Simulation summary

Formula; Symmetry; Case; Theory; Remark; Calculated E_g^dir (G0W0, no excitonic effects) [eV]
AlH2I3S; #4; gap: G0W0; G0W0 from r2SCAN; -; 5.81
BaMgO6SnW; #160; -; G0W0 from r2SCAN; -; 4.23
O4SeSi; #62; gap: G0W0; G0W0 from r2SCAN; -; 7.36
potassium molybdate; #12; gap: G0W0; G0W0 from r2SCAN; -; 7.60
O8PdRe2; #20; -; derived from G0W0 from r2SCAN; -; 3.17
Be3F6Hg; #160; gap: G0W0; G0W0 from r2SCAN; -; 6.86
O8SrTe3; #84; gap: G0W0; G0W0 from r2SCAN; -; 4.40
In4Sn(PF6)4Cl2; C2; gap: G0W0; G0W0 from r2SCAN; -; 7.27
(C2H6)(CH4)(HCl)2(PCl2F); #1; -; G0W0 from r2SCAN; -; 8.56
B2C4ClF27OSSi; #1; gap: G0W0; G0W0 from r2SCAN; -; 9.42
Al3O6Sr2; #217; gap: G0W0; G0W0 from r2SCAN; -; 2.01
BaSbO3; Fm-3m; -; G0W0 from r2SCAN; -; 3.03
HfTi2O6; I41/amd; gap: G0W0; G0W0 from r2SCAN; -; 4.07
I3KMg; #62; -; G0W0 from r2SCAN; -; 5.39
RbZnBrCl2; Pnma; gap: G0W0; G0W0 from r2SCAN; -; 6.54
KO2Sb; #57; gap: G0W0; G0W0 from r2SCAN; -; 4.69
neodymium indate; #185; gap: G0W0; G0W0 from r2SCAN; 4f levels left out; 4.22
O8SeTe3; #2; -; G0W0 from r2SCAN; -; 4.59
thallium metaphosphate; #62; gap: G0W0; G0W0 from r2SCAN; -; 6.85
Cl2F18In3P3Sn; #1; gap: G0W0; G0W0 from r2SCAN; -; 6.46
BaF7Nb; #11; gap: G0W0; G0W0 from r2SCAN; -; 8.93
Al2Dy4LiO12Ta; #2; gap: G0W0; G0W0 from r2SCAN; 4f levels left out; 6.60
AlNbO8Sr4; #14; -; G0W0 from r2SCAN; -; 5.52
Li4Al3NbO8; R3m; gap: G0W0; G0W0 from r2SCAN; -; 3.25
MgNaSe2TeY; #160; gap: G0W0; G0W0 from r2SCAN; -; 3.20